orthorhombic PtRh2Cd in Cmmm, #65, constrained to the PtRh2Zn lattice by HSE (remark: without LO-TO splitting) -> highest-frequency Γ mode without LO–TO splitting 287 cm^-1
ZnRuGa in Pmmm by SOGGA (remark: without LO-TO splitting) -> highest-frequency Γ mode without LO–TO splitting 312 cm^-1
HfSnGe2O8 in Cmmm by PET-MAD-S 1.6 (machine-learned potential) (remark: without LO-TO splitting) -> highest-frequency Γ mode without LO–TO splitting 822 cm^-1
tetragonal MgGa2PbN4 in I-42m, #121 by GGA-PBEsol (remark: without LO-TO splitting) -> highest-frequency Γ mode without LO–TO splitting 596 cm^-1